Calculated properties

Ac2 Br2 Si1 (P-3m1, #164) by N12 (remark: doubtful) -> hole mass (harmonic mean over directions) 0.729 m_e